ordered Sn0.4Si0.2Ge0.4 (#8), P_{Ge} defect (next to 1 Ge, 1 Si and 2 Sn), x_P = 6.25%
functional: GGA-PBEsol
mean density of states in a window of roughly ±0.4 eV centred on EF: 0.172 states/eV per atom

Ti2Mo2N3 (I4/mmm)
functional: GGA-PBEsol
mean density of states in a window of roughly ±0.4 eV centred on EF: 0.408 states/eV per atom

ScWCr4 (F-43m), neutral Sc-on-Cr antisite, 24-atom cell
functional: r2SCAN-L
mean density of states in a window of roughly ±0.4 eV centred on EF: 0.647 states/eV per atom

BiCo2Nb6Sb (#6)
functional: mBEEF
mean density of states in a window of roughly ±0.4 eV centred on EF: 0.727 states/eV per atom

Co3Fe2Ga4Hf2Ir4Ni (#42)
functional: BEEF-vdW
mean density of states in a window of roughly ±0.4 eV centred on EF: 0.501 states/eV per atom
near-EF spin polarization: -39.03 %
largest local magnetic moment (spin contribution): 2.663 Bohr magnetons

Ca2AgIn (Fm-3m), Pt substituting for Ag, 1 in 8
functional: r2SCAN+SOC
mean density of states in a window of roughly ±0.4 eV centred on EF: 0.587 states/eV per atom

Al4CuNi2 (#12), Pd_{Ni} defect (site 2 of 2), x_Pd = 12.5%
functional: r²SCAN
mean density of states in a window of roughly ±0.4 eV centred on EF: 0.288 states/eV per atom

Al5CoTa (#123), Pd_{Co} defect, sublattice concentration 1/4
functional: r2SCAN+rVV10
mean density of states in a window of roughly ±0.4 eV centred on EF: 0.446 states/eV per atom

CGe2Si5 (#156)
functional: AM05
mean density of states in a window of roughly ±0.4 eV centred on EF: 0.086 states/eV per atom

BaCu4Pb3Te8 (#107)
functional: OFR2
mean density of states in a window of roughly ±0.4 eV centred on EF: 0.212 states/eV per atom

Al4W (#8), Ta_{W} defect (10-fold site), sublattice concentration 1/6
functional: HSE
mean density of states in a window of roughly ±0.4 eV centred on EF: 0.225 states/eV per atom

In3Sc12Ti (#123), Mg_{In} defect (site 1 of 2), sublattice concentration 1/6
functional: vdW-DF3-opt2
mean density of states in a window of roughly ±0.4 eV centred on EF: 1.452 states/eV per atom

ordered Hf0.5Ti0.5VGe (#107), Ta_{V} defect, sublattice concentration 1/10
functional: LDA
mean density of states in a window of roughly ±0.4 eV centred on EF: 0.632 states/eV per atom

Pt2NiPdS8 (P-1)
functional: LDA
mean density of states in a window of roughly ±0.4 eV centred on EF: 0.307 states/eV per atom

B2 RuAl (Pm-3m)
functional: HISS
mean density of states in a window of roughly ±0.4 eV centred on EF: 0.545 states/eV per atom

Pd3Se4 (#166), P_{Se} defect (site 1 of 2), sublattice concentration 1/16
functional: rev-vdW-DF2
mean density of states in a window of roughly ±0.4 eV centred on EF: 0.432 states/eV per atom

CaSc2Zn9 (#12), Zn_{Sc}⁰ defect, 36-atom supercell
functional: LDA
mean density of states in a window of roughly ±0.4 eV centred on EF: 0.507 states/eV per atom

Ca3NZn (#221), P_{N} defect, sublattice concentration 1/8
functional: HISS
mean density of states in a window of roughly ±0.4 eV centred on EF: 0.406 states/eV per atom

ZrPdSn (P63/mmc)
functional: r²SCAN
mean density of states in a window of roughly ±0.4 eV centred on EF: 0.615 states/eV per atom

AgCuIn8Ni2 (#89), Co_{Ni} defect (site 2 of 2), sublattice concentration 1/4
functional: GGA-PBEsol
mean density of states in a window of roughly ±0.4 eV centred on EF: 0.481 states/eV per atom

CrNiP2Sr (#22)
functional: WC
mean density of states in a window of roughly ±0.4 eV centred on EF: 0.648 states/eV per atom

N3NbTa2 (#174), Mo_{Nb} defect, sublattice concentration 1/6
functional: GGA-PBEsol
mean density of states in a window of roughly ±0.4 eV centred on EF: 0.193 states/eV per atom

InNb2 (#139), Cr_{Nb} defect, sublattice concentration 1/18
functional: GGA-PBEsol
mean density of states in a window of roughly ±0.4 eV centred on EF: 0.837 states/eV per atom

AsSc2Sn (#166), Lu_{Sc} defect, sublattice concentration 1/14
functional: BEEF-vdW
mean density of states in a window of roughly ±0.4 eV centred on EF: 0.391 states/eV per atom

Fe2Ni3Pd3 (#47)
functional: GGA-PBEsol
mean density of states in a window of roughly ±0.4 eV centred on EF: 0.919 states/eV per atom
near-EF spin polarization: -60.36 %
largest local magnetic moment (spin contribution): 3.119 Bohr magnetons

BiO6Ru3 (#146), Pb_{Ru} defect (site 2 of 3), sublattice concentration 1/9
functional: r2SCAN+rVV10
mean density of states in a window of roughly ±0.4 eV centred on EF: 0.558 states/eV per atom

L21 AlCo2Ti, Sr_{Ti} defect, sublattice concentration 1/8
functional: GGA-PBEsol
mean density of states in a window of roughly ±0.4 eV centred on EF: 0.609 states/eV per atom
near-EF spin polarization: 27.97 %
total magnetic moment per cell: 5.32 Bohr magnetons
largest local magnetic moment (spin contribution): 0.431 Bohr magnetons

Al4Au4Ba3 (#121), Al_{i}⁰ defect, 33-atom supercell
functional: HSE
mean density of states in a window of roughly ±0.4 eV centred on EF: 0.431 states/eV per atom

Cu3Au-type Ir3Nb, Sc_{Nb} defect, sublattice concentration 1/8
functional: HSE
mean density of states in a window of roughly ±0.4 eV centred on EF: 0.266 states/eV per atom

Ge7V10 (#162)
functional: r²SCAN
mean density of states in a window of roughly ±0.4 eV centred on EF: 0.726 states/eV per atom

BIr2Zn2 (#127), V_{Zn}⁰ defect, 40-atom supercell
functional: optB88-vdW
mean density of states in a window of roughly ±0.4 eV centred on EF: 0.324 states/eV per atom

Cu3IrMg2 (#166), B_{i}⁰ defect, 24-atom supercell
functional: r²SCAN
mean density of states in a window of roughly ±0.4 eV centred on EF: 0.327 states/eV per atom